DFT results

HSE06 gives a defect pair of a C atom occupying an O lattice site and a Cu interstitial defect in quartz (silicon dioxide) (P3221, trigonal) (charge +1, spin 1, about C1 symmetry, nucleus: Cu with 1 C at 1.90 Å and 3 O at 2.05 to 2.11 Å, part of the defect, 1.9 Å from the atom with the most spin) (remark: transition-metal guests' couplings missed their lab check; the ground state is unsure; the orbital term is left out, and may be large) an axial ⁶³Cu hyperfine coupling b (A∥ = a + 2b) of 90.5 MHz.
HSE06 gives a defect pair of a Li atom occupying a Ga lattice site and a H interstitial defect in monoclinic gallia (in its lowest form at each charge) (remark: the supercell may bias an open shell's anisotropy; not checked against measurements) a transition level above the valence band top at a hydrostatic volume change of -1.5% (0/-1) of 1.320 eV, a transition level above the valence band top at a hydrostatic volume change of +1.5% (0/-1) of 1.358 eV, a transition level above the valence band top at -2% biaxial strain in the (001) plane (0/-1) of 1.251 eV, a transition level above the valence band top at +2% biaxial strain in the (001) plane (0/-1) of 1.354 eV, a transition level above the valence band top at -1% strain under uniaxial stress along [100] (0/-1) of 1.306 eV and a transition level above the valence band top at +1% strain under uniaxial stress along [100] (0/-1) of 1.372 eV.
transition-state theory on r²SCAN+rVV10 predicts that the reaction [C6H6N]* + HfCl4 → Cl* + [C6H6N]HfCl3 at a full inhibitor layer of aniline (bound by aniline + OH* → C6H6N* + H2O; 3.9 per nm²), less one molecule per cell, on amorphous Ta2O5 with 4.7×10¹⁴ OH/cm² (1.27 nm² cell, gas at 10 Pa) (remark: not checked against measurements; in the adsorbed product the ligand only bridges to the surface; no saddle was found; one patch of a glass that a learned potential made; the product can fall back, so it assumes a further step that takes 1 s; the products lie above the transition state; the slab has a lower form; with estimated vibrations) has a log10 of the net rate per site in s⁻¹, ignoring competing reactions (150 °C) of -3.0, a log10 of the net rate per site in s⁻¹, ignoring competing reactions (250 °C) of -1.5 and a log10 of the net rate per site in s⁻¹, ignoring competing reactions (350 °C) of -0.4.
r²SCAN+rVV10 gives the reaction HF(g) → HF(surface, split or whole) on initially bare α-Al2O3(0001), after adsorbing 15.3 HF per nm² (1.37 nm² cell) (remark: not checked against measurements; a rebuilt layer, which a real surface needn't reach) a mean reaction energy (from zero up to this coverage) of -1.71 eV and a mean reaction energy (from 10.2 per nm² up to this coverage) of -1.22 eV.
harmonic transition-state theory on RPBE//rev-vdW-DF2 predicts that the step in which adsorbed Ni(CH3)Cl and adsorbed H react to give adsorbed NiCl and adsorbed CH4 on Al/Ni-terminated NiAl(110) (remark: the saddle is only one stage's, and another may be higher; DFT didn't follow the whole path) has a log10 of the forward rate constant in s⁻¹ (200 °C, per site at unit coverages) of 9.2, a log10 of the forward rate constant in s⁻¹ (300 °C, per site at unit coverages) of 9.8, a log10 of the forward rate constant in s⁻¹ (400 °C, per site at unit coverages) of 10.3 and a log10 of the backward rate constant in s⁻¹ (300 °C, per site at unit coverages) of 3.5.
r2SCAN predicts that an O atom (neighbours Ga at 1.86 Å (which has 4 O), In at 2.15 Å (5 O), In at 2.30 Å (5 O), In at 2.30 Å (4 O); 3.57 Å from the defect) at an O vacancy holding one H (charge 0; as H on metal; the missing O was bonded to 1 In, 1 Ga and 1 Zn; nearest metals Zn at 1.7 Å, Ga at 1.9 Å, In at 2.8 Å, Ga at 3.2 Å and Zn at 3.7 Å) in amorphous InGaZnO4 of low density (4.75 g/cm³) (remark: a learned potential made the glass; it may ionize in a larger cell; this form is never the stable one in HSE06) has a net s spin on the atom (in its PAW sphere) of 0.008 electrons and a net p spin on the atom (in its PAW sphere) of 0.036 electrons.
r²SCAN+rVV10 predicts that an unsupported c-HfO2(111) film (P-43m, 2 cation layers) (bare) (remark: not checked against measurements; the film left that phase as it relaxed, and what it became depends on the search) has an excess energy per surface area (mean of both faces, relative to the crystal) of 1.413 J/m², an energy relative to the bulk monoclinic (P21/c) phase of 1131.3 meV per cation and a magnitude of the difference between its faces' vacuum levels of 0.00 eV.
RPBE//rev-vdW-DF2 predicts that the surface reaction CH3CH2C(O)CHCCHCHCH_ads → CH3CHC(O)CHCCHCHCH_ads + H_ads on single-crystal Ru(0001) (remark: not checked against measurements) has a reaction energy (each species adsorbed separately) of -0.31 eV.
ωB97M-V/SMD//B3LYP-D4 with no outer waters gives the aqueous conversion of [Ti(NO2)(OH)3(H2O)] (distorted octahedral, singlet, ligand bound by 2 O) to [Ti(NO2)(OH)3(H2O)2] (octahedral, singlet, ligand bound by 1 O) (balanced by liquid water; ligand, in any protonation state: nitrite) (remark: not checked against measurements) a standard Gibbs energy change at 25 °C of 14.1 kJ/mol.
r²SCAN+rVV10//rev-vdW-DF2 gives the reaction Mo(PhEt)2* + O* → Mo(PhEt)* + cyclo[C(CH2CH3)(O)CHCHCHCHCH]* on Mo(110) precovered with 4.6 O per nm² (1.75 nm² cell, PhEt: ethylbenzene) (remark: the same calculation in rev-vdW-DF2 missed its lab check on clean surfaces' barriers; only an estimate, as no saddle converged) an activation barrier from the separately adsorbed reactants of 1.28 eV.
LDA gives polar orthorhombic (Pca21) HfO2 with Mg on 3.12% of the cation sites and compensating vacancies on 1.56% of the O sites (clamped to the polar phase's (001) plane at +3% biaxial strain, in its own lowest orientation, one quasi-random Hf31MgO63 cell) (remark: not checked against measurements) an energy relative to the polar Pca21 film of -24.4 meV per formula unit.
B2GP-PLYP-D3(BJ)//ωB97X-D3(BJ) gives gaseous RhCp(C2Me2) (name: (2-butyne)(cyclopentadienyl)rhodium) (remark: not checked against measurements) a vertical ionization energy of 7.68 eV, an adiabatic ionization energy of 7.00 eV, a vertical electron affinity of 0.17 eV, an adiabatic electron affinity of 0.47 eV and an anion vertical detachment energy of 0.76 eV.
one-shot HSE06 on r²SCAN+rVV10 orbitals and geometries predicts that a vacuum-separated Hf0.5Zr0.5O2 (-111) slab containing 5 cation layers and constructed from the monoclinic structure (space group P21/c) (Hf and Zr in alternate planes, with 1 H2O taken up on each face per 44 Å² cell) (remark: not checked against measurements; sensitive to the arrangement of H; the k-mesh can miss a band edge) has an electron affinity (from the bulk band edge, face with the higher vacuum level) of 2.30 eV and an electron affinity (from the bulk band edge, face with the lower vacuum level) of 1.74 eV.
optB88-vdW//rev-vdW-DF2 predicts that TiBr/C49-TiSi2(021) (Si-terminated, a < c < b) (remark: the same calculation in rev-vdW-DF2 missed its lab check) has a formation energy (against Ti(s), HBr(g) and H2(g)) of -2.75 eV.
a mean-field microkinetic model on optB88-vdW//rev-vdW-DF2 (worse than guessing on published processes) predicts that RhAl thermal ALD with alternating RhCl3 and Al(CH3)3 pulses, RhCl3 first, on RhAl(110) with mixed Al–Rh termination (doses: 10 Pa for 2 s then 100 Pa for 10 s, with 5 s purges) (remark: this model missed its lab check; growth from the precursor alone may be false; saturation is unsure, as dense layers rebuild the surface; unlimited, CVD-like growth from an endless supply of gas, off the film's composition, with solid C favoured) has a net Al growth per cycle (300 °C) of 0.00 atoms/nm², a net Rh growth per cycle (300 °C) of 7.2 atoms/nm², a net Al growth per cycle (400 °C) of 0.063 atoms/nm² and a net Rh growth per cycle (400 °C) of 26 atoms/nm².
optB88-vdW//rev-vdW-DF2 gives the reaction N2H4* → NH2NH* + H* on Rh(111) precovered with 6.0 Cl per nm² (1.01 nm² cell) (remark: the same calculation in rev-vdW-DF2 missed its lab check on clean surfaces' barriers) an activation barrier from the adsorbed reactant of 1.29 eV, a reverse activation barrier from the separately adsorbed products of 0.95 eV and an energy of the transition state less that on the clean surface, both relative to the gas of 0.12 eV.